{"formula": "AlB2N3", "sg": "P-4m2", "case": "under an applied pressure of 3 GPa", "xc": "PET-OMat-S (machine-learned potential)", "volume [Å³/atom]": 7}